| crystal | system | theory | mean Zn-O bond length [Å] | shortest intermolecular F-H contact [Å] | shortest intermolecular F-C contact [Å] | shortest intermolecular F-F contact [Å] | shortest intermolecular Zn-Zn contact [Å] |
|---|---|---|---|---|---|---|---|
| solid Zn(hfac)2 | ordered model of a disordered molecular solid, C2/c symmetry, primitive-cell Z = 4 | rev-vdW-DF2 | 1.963 | 2.40 | 3.02 | 2.77 | 3.57 |